{"formula": "amorphous In-Ga oxide (In:Ga = 1:2)", "case": "Ga atom (bonded to 6 O; 3.77 Å from the defect) at an O vacancy holding one H (charge +1; as H on metal; the missing O was bonded to 1 In and 2 Ga; nearest metals Ga at 1.8 Å, Ga at 1.9 Å, In at 2.1 Å, Ga at 3.0 Å and Ga at 3.3 Å)", "xc": "HSE06 on r²SCAN geometries", "remark": "such values missed their lab check; a learned potential made the glass", "nuclear quadrupole coupling constant C_Q of ⁷¹Ga [MHz]": 6.0}
{"formula": "a-In-Ga-O (cation ratio In:Ga = 1:5)", "case": "Ga atom (bonded to 5 O; 3.17 Å from the defect) at an O vacancy holding one H (charge -1; as H on metal; the missing O was bonded to 1 In and 2 Ga; nearest metals Ga at 1.6 Å, In at 1.7 Å, Ga at 2.2 Å, Ga at 3.3 Å and In at 3.4 Å)", "xc": "DFT (r2SCAN)", "remark": "such values missed their lab check; a learned potential made the glass; metals trap two of the electrons, and in HSE06 such forms are almost never as stable as charge +1; includes a lasting rearrangement of the glass", "nuclear quadrupole coupling constant C_Q of ⁷¹Ga [MHz]": 9.8, "η (EFG)": 0.80}
{"formula": "amorphous Ga2O3", "case": "Ga atom (bonded to 5 O; to 6 O without the defect; 3.03 Å from the defect) at interstitial H (charge -1; as a hydroxyl; nearest metals Ga at 2.4 Å, Ga at 2.5 Å, Ga at 2.6 Å, Ga at 2.6 Å and Ga at 2.9 Å)", "xc": "DFT (r2SCAN)", "remark": "such values missed their lab check; a learned potential made the glass; metals trap two of the electrons; includes a lasting rearrangement of the glass", "nuclear quadrupole coupling constant C_Q of ⁷¹Ga [MHz]": 21.0, "η (EFG)": 0.46}
{"formula": "a-InGaZnO (In:Ga:Zn = 1:4:1)", "case": "Ga atom (bonded to 5 O; 3.23 Å from the defect) at interstitial H (charge +1; as a hydroxyl; nearest metals Zn at 2.4 Å, In at 2.7 Å, In at 2.8 Å, Zn at 2.9 Å and Ga at 3.2 Å)", "xc": "DFT (r2SCAN)", "remark": "such values missed their lab check; a learned potential made the glass", "nuclear quadrupole coupling constant C_Q of ⁷¹Ga [MHz]": 11.0, "η (EFG)": 0.18}
{"formula": "amorphous Ga-Zn oxide (Ga:Zn = 5:1)", "case": "Ga atom (bonded to 4 O; 3.69 Å from the defect) at interstitial H (charge +1; as a hydroxyl; nearest metals Ga at 2.4 Å, Ga at 2.5 Å, Ga at 2.9 Å, Ga at 3.1 Å and Zn at 3.3 Å)", "xc": "HSE06 on r²SCAN geometries", "remark": "such values missed their lab check; a learned potential made the glass", "nuclear quadrupole coupling constant C_Q of ⁷¹Ga [MHz]": -19.8}
{"formula": "amorphous In-Ga-Zn oxide (In:Ga:Zn = 1:2:1)", "case": "Ga atom (bonded to 4 O at 1.79 to 1.90 Å), defect-free, quenched sample 8", "xc": "LAK on r²SCAN geometries", "remark": "such values missed their lab check; a learned potential made the glass", "nuclear quadrupole coupling constant C_Q of ⁷¹Ga [MHz]": 11.2}
{"formula": "a-Ga-Zn-O (cation ratio Ga:Zn = 2:1)", "case": "Ga atom (bonded to 4 O; 3.49 Å from the defect) at an O vacancy with one H 2.6 Å away (charge -1; as H on metal; the missing O was bonded to 3 Ga; the metals nearest to the vacant site are Ga at 1.4 Å, Ga at 1.6 Å, Ga at 2.2 Å, Ga at 3.4 Å and Zn at 3.4 Å)", "xc": "LAK on r²SCAN geometries", "remark": "such values missed their lab check; a learned potential made the glass; metals trap two of the electrons; the sign means little, as η is near 1", "nuclear quadrupole coupling constant C_Q of ⁷¹Ga [MHz]": -26.4}
{"formula": "a-InGaZnO (In:Ga:Zn = 2:3:1)", "case": "Ga atom (bonded to 4 O; 3.26 Å from the defect) at an O vacancy (charge +2; the missing O was bonded to 1 In and 2 Ga; nearest metals In at 1.9 Å, Ga at 2.5 Å, Ga at 2.6 Å, Ga at 3.0 Å and Ga at 3.3 Å)", "xc": "DFT (r2SCAN)", "remark": "such values missed their lab check; a learned potential made the glass", "nuclear quadrupole coupling constant C_Q of ⁷¹Ga [MHz]": 13.6, "η (EFG)": 0.81}
{"formula": "a-In-Ga-O (cation ratio In:Ga = 1:1)", "case": "Ga atom (bonded to 4 O; 3.26 Å from the defect) at interstitial H (charge -1; as a hydroxyl; nearest metals Ga at 2.3 Å, Ga at 2.6 Å, In at 2.6 Å, Ga at 2.7 Å and In at 2.7 Å)", "xc": "DFT (r2SCAN)", "remark": "such values missed their lab check; a learned potential made the glass; metals trap two of the electrons, and in HSE06 such forms are almost never as stable as charge +1; includes a lasting rearrangement of the glass", "nuclear quadrupole coupling constant C_Q of ⁷¹Ga [MHz]": 18.2, "η (EFG)": 0.46}